First-principles data

Crystal  Space group  Case  Functional  Remark  Overall ΔE per removed atom [eV]
F-terminated wurtzite ZnO(10-10) with 11.9 F/nm²  -  reaction Zn* + 2 F* + SiH4(g) → Zn vacancy + ZnHF(g) + SiH3F(g) at a top Zn atom (originally bonded to 4 F and 1 O), A = 1.34 nm² per surface cell  ωB97M-V//r2SCAN+rVV10  r2SCAN+rVV10 missed its lab check on which materials etch; the surface is metastable, as it has a lower form  1.75
periodic bulk crystal of ZrF4  C2/c  etch reaction ZrF4(s) + PMe3(g) → ZrF4(PMe3)(g)  HSE06-D3(BJ)//r2SCAN+rVV10  only r2SCAN+rVV10 has a lab check's verdict  1.38
periodic bulk crystal of CoCl2  R-3m  etch reaction CoCl2(s) + TMEDA(g) → CoCl2(TMEDA)(g) (TMEDA = tetramethylethylenediamine)  RPBE//r2SCAN+rVV10  only r2SCAN+rVV10 has a lab check's verdict  -0.65
AlF3 in amorphous form  -  reaction Al* + 3 F* + 2 H2(g) → Al vacancy + AlH2F(g) + 2 HF(g) at a top Al atom (originally bonded to 5 F), A = 1.39 nm² per surface cell  ωB97M-V//r2SCAN+rVV10  r2SCAN+rVV10 missed its lab check on which materials etch; one site of one small amorphous model  7.46